Computed values

compound; case; theory; remark; transition level above valence band of amorphous InGaZnO4 (+1/0) [eV]
hydrogen interstitial near the heterointerface of an amorphous SiO2 film on amorphous InGaZnO4; 1.9 Å inside a-InGaZnO4 from interface 2, O coordination number 1 (q = +1) and 1 (q = -1); HISS; "one site in one model; one charge is only metastable; the H stays a proton, with its electrons on the stack's own atoms; the same calculation in HSE06 missed its lab check"; 5.08